{"formula": "molybdenum disilicide", "case": "surface step with line direction [11̄0] on the (110) plane, C11b structure, unreconstructed, one layer high", "xc": "RPBE on rescaled PBEsol geometries", "remark": "the same calculation in r2SCAN+rVV10 missed its lab check; not converged with the slab's thickness or the k-mesh", "isolated-step energy per unit length (extrapolated from terrace widths of 7.8 to 15.6 Å) [meV/Å]": 43.6}